First-principles data

Cs3Au2N3 (C2/m); r²SCAN (remark: the crystal is unstable); energy released on O2 uptake 5.64 eV per molecule